Crystal	Symmetry	System	lab value	Theory	Remark	Result
MgTe4Y2	P-6m2	(0001) in-plane biaxial strain of +2%	-	DFT (LDA)	-	softest optical mode frequency at q = 0 (negative if unstable) 25.00 cm^-1
PtSe6SnZr	-	2D form, using the HfZrSnSe6 cell parameters	-	HSEsol	-	calculated lowest direct bandgap 1.800 eV
GeSeSnTe	Pmn21	-	-	optB88-vdW	-	atomic volume 30.2 Å^3/atom
FeMnNiPd	Pmmm	uniaxial strain ε = -1% along [010]	-	DFT-PBE	-	net magnetization 1.85 μ_B/atom
TiNi2In	Fm-3m	+1.5% biaxial strain in the (001) plane, other dimensions held	-	DFT-PBEsol	-	near-Fermi-level density of states (DOS, window half-width ≈ 0.2 eV) 0.888 states/eV per atom; average Fermi velocity 2.793 10⁵ m/s; energy difference ΔE with respect to the unstrained lattice 6.476 meV per atom; mean in-plane stress (negative in compression) 4.884 GPa
HfO6Si2	C222	-2.4% equibiaxial strain in (100), other strain components zero	-	PET-OMat-S (machine-learned potential)	-	energy difference ΔE with respect to the unstrained lattice 13.72 meV per atom; mean in-plane stress (negative in compression) -5.408 GPa
GaP	P-6m2	-	GaP (zincblende, F-43m): Poisson's ratio 0.307	rev-vdW-DF2	-	elastic tensor component C33 17.08 GPa; elastic tensor component C44 7.37 GPa; polycrystalline Poisson's ratio ν (Hill average) 0.269
O2Sn	C2	(001) in-plane biaxial strain of -1%	-	rigid-ion Morse (force field)	-	energy difference ΔE with respect to the unstrained lattice 0.771 meV per atom; mean in-plane stress (negative in compression) -0.393 GPa
hexagonal Li3Sb	P63/mmc	-	band gap 1.0 eV (α, Na3As type, thermal gap, approximate)	GW (G0W0 from PBE)	-	calculated energy band gap 1.08 eV
LaLuS4Tl2	C2/m	-	-	DFT-PBE	doubtful	electron band mass 0.72 mₑ
Al3As4In	P-43m	uniaxial strain ε = +0.75% along [001]	-	RPBE	-	electron band mass 0.09 mₑ
BiO3Sc	R3c	-	-	DFT-PBE	without LO-TO splitting	highest phonon wavenumber at q = 0 (without LO–TO splitting) 633 cm^-1
AlCoRu	Cmcm	+3% equibiaxial strain in (001), other strain components zero	-	SevenNet-0 (machine-learned potential)	-	energy difference ΔE with respect to the unstrained lattice 27.14 meV per atom; mean in-plane stress (negative in compression) 10.35 GPa
FMnO4Sr3	Cc	-	-	PBE+U	-	lattice parameter a 13.52 Å; unit-cell parameter b 6.889 Å; c 6.839 Å; angle β between the conventional lattice vectors a and c 119.6 degrees
WMo3S3Se5	P3m1	+0.8% biaxial strain in the (0001) plane	-	HSE06@PBE	-	calculated energy band gap 0.77 eV
GeS2Sb2Te2	R3m	(0001) in-plane biaxial strain of +1%	-	rVV10	-	atomic volume 28.5 Å^3/atom